{"formula": "monoclinic Rb3NpS4", "sg": "P2/c", "xc": "r²SCAN+rVV10", "c-axis hole effective mass [m₀]": 2.8}
{"formula": "orthorhombic VFeCoNi", "sg": "Pmmm", "xc": "r2SCAN", "400–700 nm absorption cross section per volume of a sphere in water in the small-particle limit [μm²/μm³]": 8.0, "700–1350 nm absorption cross section per volume of a sphere in water in the small-particle limit [μm²/μm³]": 2.5}